Within scalar-relativistic Hartree-Fock, an isolated neutral Tc–Pd atom pair (lowest-energy state found, zero impact parameter, as a function of c.m. collision energy) (remark: not checked against measurements) is found to have a r_min at 1000 eV of 0.692 Å and a r_min at 3000 eV of 0.4914 Å. Within B2GP-PLYP-D3(BJ)//ωB97X-D3(BJ), the gas-phase dissociative electron attachment e⁻ + Al(iPr)Cl2 → AlCl2⁻ + iPr (remark: not checked against measurements) is found to have a 0 K thermochemical limit for the reaction of 0.82 eV. a single Cu adatom on Co(0001) with Zr in a quarter of its top layer was studied in transition-state theory on r²SCAN+rVV10 with RPBE's prefactor (remark: not checked against measurements; the added element's arrangement is assumed), where its per-path rate constant for hopping in the lowest-barrier direction at 25 °C equals 1.1 s⁻¹, its per-path rate constant for hopping in the lowest-barrier direction at 100 °C equals 360 s⁻¹, its per-path rate constant for hopping in the lowest-barrier direction at 250 °C equals 270000 s⁻¹ and its per-path rate constant for hopping in the lowest-barrier direction at 400 °C equals 1.1e+07 s⁻¹. The etch step *MoOF3 + *F → MoOF4(g) (the Mo is an adatom, and takes F from the terrace) on Mo(110) with 0.9 F per nm² on its terrace (1.12 nm² cell) was studied in rev-vdW-DF2//r²SCAN+rVV10 (remark: not checked against measurements; a lower path may exist; other bonds change too), where its barrier height equals 0.73 eV, its backward barrier from the adsorbed product state equals 0.86 eV and its E_a,overall (largest rise from any state to a later one, incl. desorption) equals 4.22 eV. The band of the symmetric C-H stretch of CH3 bonded to N (2 modes per cell) at the reacting site after the step O-H* + SiMe2(NMe2)2 → O-SiMe2(NMe2)* + HNMe2 on hydroxylated m-HfO2(-111) with 2.3 terminal and 2.3 bridging OH groups per nm² (1.3 nm² supercell) was studied in rev-vdW-DF2 (remark: the product may have lower forms), where its mean bond length ⟨r⟩ of the stretching bonds equals 1.105 Å. (Ca, Ti)-codoped w-AlN with Ca on 16.7% and Ti on 16.7% of cation sites ((0001) film, -2% biaxial strain, one Al32Ca8Ti8N48 SQS, single-domain) was studied in r²SCAN+rVV10 (remark: not checked against measurements), where its C11 equals 306 GPa, its C12 equals 149 GPa, its C13 equals 121 GPa, its C33 equals 283 GPa and its C44 equals 74 GPa. Within HSE06 on r²SCAN+rVV10 geometries, an m-Hf0.5Zr0.5O2 (100) slab in vacuum (P21/c, 6 cation layers) (alternating Hf and Zr planes, 2 O per surface per 27 Å² cell replaced by 2 F each) (remark: not checked against measurements; the k-mesh can miss a band edge) is found to have a χ (bulk CBM, two-surface average) of 3.01 eV. Within HSE06 on r²SCAN geometries, an O atom (bonded to 2 In and 1 Zn; 2.64 Å from the defect) at an O vacancy (charge +2; the missing O was bonded to 2 In and 1 Ga; nearest metals In at 2.2 Å, Ga at 2.5 Å, In at 2.5 Å, Zn at 3.4 Å and In at 3.9 Å) in amorphous multicomponent oxide with In, Ga and Zn cations in a mole ratio of 1:1:2 (remark: such values missed their lab check; a learned potential made the glass; includes a lasting rearrangement of the glass) is found to have a C_Q(¹⁷O) of 5.27 MHz. The reaction Hf(NMe2)4 → C8H23HfN4* + H* (by C-H scission; Hf(NMe2)4 = tetrakis(dimethylamido)hafnium) at a full inhibitor layer of diethyl sulfide (bound by Et2S → C2H5S* + C2H5*; 2.7 per nm²) on bare W(110) (1.48 nm² cell, gas at 10 Pa) was studied in transition-state theory on r²SCAN+rVV10 (remark: not checked against measurements; the inhibitors move aside, over an unknown barrier; with estimated vibrations), where its Arrhenius activation energy for reaction from the adsorbed state (250 °C) equals 1.25 eV, its base-10 logarithm of the Arrhenius A factor for reaction from the adsorbed precursor state in s⁻¹ at 250 °C equals 8.5, its log10 of the surface reaction rate constant relative to the adsorbed state, k in s⁻¹, T = 250 °C equals -3.5, its base-10 logarithm of the reverse rate coefficient in s⁻¹ at 250 °C equals 4.7 and its log10 of the reaction probability per surface collision at 250 °C equals -16.3. Within DFT (PBEsol), Pca2₁ Hf0.5Zr0.5O2 with 18.8% In on cation sites, compensated by vacancies on 4.69% of O sites (cell and ions relaxed to zero stress, single Hf13Zr13In6O61 SQS cell) (remark: not checked against measurements; the polar phase is strongly distorted; a more distorted form of the stress-free polar phase is lower) is found to have an a-axis lattice parameter of 5.204 Å, a b-axis length of 5.080 Å and a unit-cell parameter c of 5.090 Å. Within rev-vdW-DF2, SiI adsorbed on the Si-terminated (10-11) surface of hexagonal MoSi2 (remark: this method missed its lab check) is found to have an E_form (ref. SiH4(g), HI(g), H2(g)) of -1.83 eV. Within r²SCAN on HSE06 geometries, a monovacancy in C (#227) (charge -1, spin 3/2, about Td symmetry, nucleus: C with 4 C at 1.54 to 1.55 Å, 2.44 Å from the atom with the most spin, mean of 12 alike) (remark: in a test radical the isotropic part was over 25% off the all-electron value) is found to have an A_iso(¹³C) of 11.7 MHz and a b(¹³C) (where A∥ = a + 2b) of 1.50 MHz.